DFT results

SnRh₃ (I4/mmm, No. 139) by r2SCAN+SOC → N(E) within ~0.2 eV of EF 1.266 states/eV per atom, ⟨vF⟩ 2.025 10⁵ m/s
InPd₂Sr (P6₃/mmc, No. 194), -0.5% uniaxial strain along [11-20] by HSE06 → N(E) within ~0.2 eV of EF 0.377 states/eV per atom, elastic strain energy 0.248 meV per atom, axial stress under uniaxial loading (tensile positive) -0.607 GPa
La2Ge2Se (R-3m), on the lattice of La2Ge2Te by r2SCAN → N(E) within ~0.2 eV of EF 0.380 states/eV per atom
InRh₂Fe (P4/mmm, No. 123), -1.5% uniaxial strain along [100] by PBEsol → N(E) within ~0.2 eV of EF 0.848 states/eV per atom, ⟨vF⟩ 2.290 10⁵ m/s, spin polarisation in the vicinity of the Fermi level -70.18 %, largest on-site spin moment 3.232 μ_B, elastic strain energy 0.264 meV per atom, axial stress under uniaxial loading (tensile positive) -0.338 GPa
P (P2/m) by HSE06+D3(BJ) → N(E) within ~0.2 eV of EF 0.004 states/eV per atom
Al₅Nb (Amm2, No. 38) by SOGGA11 → N(E) within ~0.2 eV of EF 0.398 states/eV per atom, Drude plasma energy ħω_p averaged over directions 5.018 eV, orientation-averaged ρλ product 14.13 10⁻¹⁶ Ω m²
ordered Sn₀.₃₇₅Si₀.₁₂₅Ge₀.₅ (Cm, No. 8), +1.5% uniaxial strain along [001] by HSE06 → N(E) within ~0.2 eV of EF 0.033 states/eV per atom, elastic strain energy 1.627 meV per atom, axial stress under uniaxial loading (tensile positive) 1.287 GPa
Cu₂TaAg (P6̄m2, No. 187) by r2SCAN → N(E) within ~0.2 eV of EF 0.508 states/eV per atom, ⟨vF⟩ 5.646 10⁵ m/s, Drude plasma energy ħω_p averaged over directions 5.966 eV, in-plane Drude plasma frequency 6.543 eV, free-carrier plasma energy in the c direction 4.601 eV, orientation-averaged ρλ product 9.530 10⁻¹⁶ Ω m²
Ru₅NiFe₂ (I4/mmm, No. 139) by r2SCAN → N(E) within ~0.2 eV of EF 1.190 states/eV per atom
ErRh2PtB (P4/mmm) by HSE06 → N(E) within ~0.2 eV of EF 0.038 states/eV per atom, spin polarisation in the vicinity of the Fermi level -1.53 %, largest on-site spin moment 3.006 μ_B
Al₂CuIrW₂ (F222, No. 22) by vdW-DF-cx → N(E) within ~0.2 eV of EF 0.394 states/eV per atom
La2GaAl2Ge (P-6m2) by PBEsol → N(E) within ~0.2 eV of EF 0.442 states/eV per atom, modulus of rigidity (Hill average) 55.69 GPa, Hill Young's modulus EH 133.7 GPa, c11 162.7 GPa, c12 46.77 GPa, c13 42.61 GPa
AuCaLa₃ (Pm3̄m, No. 221), on the lattice of Sr3CaAu by r2SCAN → N(E) within ~0.2 eV of EF 2.776 states/eV per atom
Sn₂Cu₂Sr (C2/m, No. 12), +1% uniaxial strain along [001] by r2SCAN → N(E) within ~0.2 eV of EF 0.372 states/eV per atom, elastic strain energy 0.595 meV per atom, axial stress under uniaxial loading (tensile positive) 1.001 GPa
PdTi₅ (Cmmm, No. 65), +2% uniaxial strain along [100] by PBEsol → N(E) within ~0.2 eV of EF 1.384 states/eV per atom, elastic strain energy 0.781 meV per atom, axial stress under uniaxial loading (tensile positive) 0.612 GPa
HfZrCu (P4/mmm), on the lattice of HfTiCu by BEEF-vdW → N(E) within ~0.2 eV of EF 0.534 states/eV per atom
NiCoGe₂Si₂ (R3̄m, No. 166) by PBEsol → N(E) within ~0.2 eV of EF 0.203 states/eV per atom, modulus of rigidity (Hill average) 59.78 GPa, Hill Young's modulus EH 158.7 GPa, c11 244.4 GPa, c12 111.2 GPa, c13 106.5 GPa
BiY₂O₂ (I4/mmm, No. 139), +2.4% biaxial strain in the (100) plane by r2SCAN+SOC → N(E) within ~0.2 eV of EF 0.126 states/eV per atom, ⟨σ∥⟩ (tension positive) 2.362 GPa
YScAg2Ge2 (P3m1) by LDA → N(E) within ~0.2 eV of EF 0.202 states/eV per atom
PbSi3CGe3 (Amm2), +2.25% biaxial strain in the (010) plane by TPSS → N(E) within ~0.2 eV of EF 0.270 states/eV per atom
HfZr2 (P6/mmm), -0.5% biaxial strain in the (0001) plane by rev-vdW-DF2 → N(E) within ~0.2 eV of EF 0.757 states/eV per atom, ⟨vF⟩ 3.900 10⁵ m/s, elastic strain energy 0.797 meV per atom, ⟨σ∥⟩ (tension positive) -1.218 GPa
FeReB₂ (Amm2, No. 38) by HSE06 → N(E) within ~0.2 eV of EF 0.332 states/eV per atom, spin polarisation in the vicinity of the Fermi level -11.65 %, largest on-site spin moment 2.938 μ_B
ordered Hf₀.₅Ti₀.₅IrCuGa (P4̄m2, No. 115) by r2SCAN → N(E) within ~0.2 eV of EF 0.633 states/eV per atom
Ir₂MoTi₃ (Cmmm, No. 65) by HISS → N(E) within ~0.2 eV of EF 0.116 states/eV per atom